Simulation summary

| Formula | Case | Theory | Remark | Ground-state q_Bader(Rh) [e] | Q_Bader of Rh (final state, incl. core-hole charge) [e] |
|---|---|---|---|---|---|
| bare Rh(111) | surface Rh atom (bonded to H and 9 Rh, and to S of the adsorbate; 0.1 Å above the adsorbate-free surface's top heavy atom) beside reacted BuSH (split into C4H9S (on Rh) and H (on Rh)), coverage 1.01 per nm² | r2SCAN on r2SCAN+rVV10 geometries | other products may be lower | 0.06 | -0.06 |